Calculated properties

Formula, Case, Theory, Remark, "lg of the substrate-to-substrate uptake rate ratio, Cu(111) divided by SiOCH, T = 250 °C", "lg of the substrate-to-substrate uptake rate ratio, Cu(111) divided by SiOCH, T = 400 °C", "lg of the substrate-to-substrate uptake rate ratio, Cu(111) divided by SiOCH, T = 550 °C"
"bare Cu(111) versus methylated amorphous SiO2 (a model of SiOCH), with 2.8 Si-CH3 and 1.4 OH per nm²", "initial uptake of SiH2I2 after the inhibitor (dimethylamino)trimethylsilane (100 Pa; a layer with a one-molecule gap in each cell wherever it stays, which leaves SiOCH with none), under 10 Pa of precursor", transition-state theory on r²SCAN+rVV10 (no better than guessing on published processes), "this method missed its lab check on sticking probabilities; first steps on ideal surfaces, not a film's selectivity; one patch of a glass that a learned potential made; the slab may have a lower form; this approach missed its lab check on selectivity; uptake on Cu(111) may be too high", 9.4, 8.5, 8.0